Computed values

formula & case & theory & remark & result \\
\hline
low-density amorphous InGaZnO4 (5.53 g/cm³) & In atom (neighbours O at 2.08, 2.12, 2.12, 2.19, 2.24 and 2.60 Å; nearest metal Ga at 3.12 Å), quenched, defect-free, sample ID 3 & r2SCAN meta-GGA & not checked against measurements; a learned potential made the glass & initial-state In 1s core-level binding energy shift relative to the In average in the defect-free film 0.24 eV \\
amorphous In-Zn mixed oxide with a molar In-to-Zn ratio of 1:5 & In atom (bonded to 5 O; 2.33 Å from the defect) at an O vacancy (charge 0; the missing O was bonded to 3 In; nearest metals In at 1.8 Å, In at 1.9 Å, In at 2.3 Å, Zn at 3.1 Å and Zn at 3.2 Å) & r2SCAN meta-GGA & not checked against measurements; a learned potential made the glass; with the core hole its sign may differ & initial-state In 1s core-level binding energy shift relative to the In average in the defect-free film 0.30 eV; defect-induced initial-state shift in the In 1s binding energy of the same atom 0.42 eV \\
a-InGaZnO (In:Ga:Zn = 10:1:1) & In atom (neighbours O at 2.14, 2.19, 2.19, 2.21 and 2.28 Å; H at 1.82 Å; nearest metal Ga at 3.12 Å; 1.82 Å from the defect) at interstitial H (charge -1; as H on metal; nearest metals In at 1.8 Å, In at 2.1 Å, In at 2.9 Å, In at 2.9 Å and In at 3.2 Å) & r2SCAN meta-GGA & not checked against measurements; a learned potential made the glass; usually not the lowest form at this charge; without the cell's charged background, about 0.2 eV higher per unit of positive charge; with the core hole its sign may differ & initial-state In 1s core-level binding energy shift relative to the In average in the defect-free film -0.04 eV; defect-induced initial-state shift in the In 1s binding energy of the same atom -0.10 eV \\
amorphous In-Zn mixed oxide with a molar In-to-Zn ratio of 5:1 & In atom (bonded to 6 O; 3.99 Å from the defect) at interstitial H (charge -1; as a hydroxyl; nearest metals In at 2.7 Å, In at 2.8 Å, In at 2.8 Å, In at 2.8 Å and In at 2.9 Å) & r2SCAN meta-GGA & not checked against measurements; a learned potential made the glass; metals trap two of the electrons, and in HSE06 such forms are almost never as stable as charge +1; includes a lasting rearrangement of the glass; without the cell's charged background, about 0.2 eV higher per unit of positive charge; with the core hole its sign may differ & initial-state In 1s core-level binding energy shift relative to the In average in the defect-free film 0.13 eV; defect-induced initial-state shift in the In 1s binding energy of the same atom 0.21 eV \\
amorphous In-Ga-Zn oxide (In:Ga:Zn = 2:1:1) & In atom (bonded to 4 O; to 5 O without the defect; 2.49 Å from the defect) at an O vacancy (charge +2; the missing O was bonded to 1 In and 2 Ga; nearest metals Ga at 2.3 Å, In at 2.5 Å, Ga at 2.6 Å, In at 3.1 Å and In at 3.6 Å) & r2SCAN meta-GGA & not checked against measurements; a learned potential made the glass; without the cell's charged background, about 0.2 eV higher per unit of positive charge; with the core hole its sign may differ & initial-state In 1s core-level binding energy shift relative to the In average in the defect-free film 0.26 eV; defect-induced initial-state shift in the In 1s binding energy of the same atom -0.04 eV \\
In2O3 in the amorphous state & In atom (bonded to 6 O; to 5 O without the defect; 2.79 Å from the defect) at interstitial H (charge -1; as a hydroxyl; nearest metals In at 2.5 Å, In at 2.5 Å, In at 2.6 Å, In at 2.8 Å and In at 2.8 Å) & r2SCAN meta-GGA & not checked against measurements; a learned potential made the glass; it may ionize in a larger cell; metals trap two of the electrons, and in HSE06 such forms are almost never as stable as charge +1; includes a lasting rearrangement of the glass; without the cell's charged background, about 0.2 eV higher per unit of positive charge; with the core hole its sign may differ & initial-state In 1s core-level binding energy shift relative to the In average in the defect-free film 0.19 eV; defect-induced initial-state shift in the In 1s binding energy of the same atom -0.34 eV \\
amorphous In-Zn oxide (In:Zn = 1:2) & In atom (bonded to 6 O; 3.59 Å from the defect) at interstitial H (charge -1; as a hydroxyl; nearest metals In at 2.6 Å, Zn at 2.7 Å, In at 2.8 Å, Zn at 2.8 Å and Zn at 2.9 Å) & r2SCAN meta-GGA & not checked against measurements; a learned potential made the glass; metals trap two of the electrons, and in HSE06 such forms are almost never as stable as charge +1; includes a lasting rearrangement of the glass; without the cell's charged background, about 0.2 eV higher per unit of positive charge; with the core hole its sign may differ & initial-state In 1s core-level binding energy shift relative to the In average in the defect-free film 0.07 eV; defect-induced initial-state shift in the In 1s binding energy of the same atom 0.26 eV \\
a-InGaZnO (In:Ga:Zn = 3:1:2) & In atom (neighbours O at 2.03, 2.14, 2.15, 2.15 and 2.35 Å; nearest metal Zn at 3.01 Å; 2.36 Å from the defect) at an O vacancy (charge +2; the missing O was bonded to 3 In and 1 Zn; nearest metals In at 2.4 Å, In at 2.4 Å, In at 2.4 Å, Zn at 2.9 Å and In at 3.2 Å) & r2SCAN meta-GGA & not checked against measurements; a learned potential made the glass; without the cell's charged background, about 0.2 eV higher per unit of positive charge; with the core hole its sign may differ & initial-state In 1s core-level binding energy shift relative to the In average in the defect-free film 0.46 eV; defect-induced initial-state shift in the In 1s binding energy of the same atom 0.74 eV \\
a-InGaZnO (In:Ga:Zn = 1:1:4) & In atom (bonded to 6 O; 3.76 Å from the defect) at interstitial H (charge -1; as a hydroxyl; nearest metals In at 2.5 Å, Zn at 2.7 Å, Zn at 2.7 Å, Zn at 2.7 Å and Zn at 2.7 Å) & r2SCAN meta-GGA & not checked against measurements; a learned potential made the glass; metals trap two of the electrons, and in HSE06 such forms are almost never as stable as charge +1; includes a lasting rearrangement of the glass; without the cell's charged background, about 0.2 eV higher per unit of positive charge; with the core hole its sign may differ & initial-state In 1s core-level binding energy shift relative to the In average in the defect-free film 0.18 eV; defect-induced initial-state shift in the In 1s binding energy of the same atom 0.18 eV \\
a-InGaZnO (In:Ga:Zn = 5:1:6) & In atom (with a share of the trapped electrons; neighbours O at 2.06, 2.13, 2.25 and 2.27 Å; nearest metal Zn at 3.18 Å; 1.96 Å from the defect) at an O vacancy holding one H (charge -1; as H on metal; the missing O was bonded to 1 In, 1 Ga and 1 Zn; nearest metals In at 1.7 Å, In at 2.0 Å, In at 2.3 Å, Zn at 2.3 Å and Zn at 3.7 Å) & r2SCAN meta-GGA & not checked against measurements; a learned potential made the glass; the structure isn't a minimum in HSE06; metals trap two of the electrons, and in HSE06 such forms are almost never as stable as charge +1; without the cell's charged background, about 0.2 eV higher per unit of positive charge; with the core hole its sign may differ & initial-state In 1s core-level binding energy shift relative to the In average in the defect-free film 0.19 eV; defect-induced initial-state shift in the In 1s binding energy of the same atom 0.17 eV \\
amorphous In-Zn mixed oxide with a molar In-to-Zn ratio of 1:1 & In atom (bonded to 5 O; 3.92 Å from the defect) at interstitial H (charge -1; as H on metal; nearest metals Zn at 1.6 Å, Zn at 1.8 Å, In at 2.6 Å, In at 2.8 Å and Zn at 3.2 Å) & r2SCAN meta-GGA & not checked against measurements; a learned potential made the glass; usually not the lowest form at this charge; includes a lasting rearrangement of the glass; without the cell's charged background, about 0.2 eV higher per unit of positive charge; with the core hole its sign may differ & initial-state In 1s core-level binding energy shift relative to the In average in the defect-free film -0.18 eV; defect-induced initial-state shift in the In 1s binding energy of the same atom 0.06 eV \\
amorphous In-Ga mixed oxide with a molar In-to-Ga ratio of 1:5 & In atom (neighbours O at 2.07, 2.07, 2.12, 2.13 and 2.37 Å; nearest metal Ga at 3.06 Å), quenched, defect-free, sample ID 1 & r2SCAN meta-GGA & not checked against measurements; a learned potential made the glass & initial-state In 1s core-level binding energy shift relative to the In average in the defect-free film 0.34 eV \\